Calculated properties

r2SCAN meta-GGA gives CeIn5Ru in P4/mmm a distance between the nearest ruthenium and indium atoms of 2.76 Å, a nearest-neighbour spacing d(In–In) of 2.93 Å and a distance between the nearest cerium and indium atoms of 3.30 Å.
r2SCAN+rVV10 gives BiBrHgO2 in P21/m a distance between the nearest bismuth and oxygen atoms of 2.13 Å, a distance between the nearest mercury and oxygen atoms of 2.29 Å and a distance between the nearest mercury and bromine atoms of 2.63 Å.
r2SCAN meta-GGA predicts that ZrCuZn in P63/mmc has a distance between the nearest copper and zinc atoms of 2.53 Å and a nearest-neighbour spacing d(Zr–Zr) of 2.85 Å.
r2SCAN+U predicts that α-silver neptunyl(V) selenite has a distance between the nearest selenium and oxygen atoms of 1.70 Å, a distance between the nearest neptunium and oxygen atoms of 1.85 Å and a distance between the nearest silver and oxygen atoms of 2.31 Å.
r2SCAN+rVV10 gives LiLa5Te8 in I-4 a distance between the nearest lithium and tellurium atoms of 3.14 Å and a distance between the nearest lanthanum and tellurium atoms of 3.21 Å.
r2SCAN meta-GGA gives O8RbV3 in P21/m a distance between the nearest vanadium and oxygen atoms of 1.59 Å and a distance between the nearest rubidium and oxygen atoms of 2.87 Å.
r2SCAN+U predicts that AcFeO6Po in P-31c has a distance between the nearest iron and oxygen atoms of 2.03 Å, a distance between the nearest polonium and oxygen atoms of 2.04 Å and a distance between the nearest actinium and oxygen atoms of 2.55 Å.
r2SCAN+rVV10 predicts that C18H12F4I2N2 in P-1 has a distance between the nearest carbon and hydrogen atoms of 1.08 Å, a distance between the nearest carbon and nitrogen atoms of 1.33 Å, a distance between the nearest carbon and fluorine atoms of 1.34 Å, a nearest-neighbour spacing d(C–C) of 1.38 Å and a distance between the nearest carbon and iodine atoms of 2.12 Å.